Computed values

Formula, System, Theory, max Hirshfeld ρ_spin (one lone O on the central Mo), Hirshfeld spin population on each OH ligand
gaseous MoO2(OH)2⁺, "doublet, cation of: dihydroxodioxomolybdenum", ωB97X-D3(BJ), 0.90, -0.01